Computed values

## wurtzite GaP (P63mc), (10-10) surface, 13.5 Å film
DFT-PBE results
ionization potential: 5.24 eV
measured: GaP (F-43m): ionisation energy = 5.83 eV (photothreshold)

## Zn3CdMg2O6 (R3)
vdW-DF2 results
mean atomic volume: 13.7 A^3/atom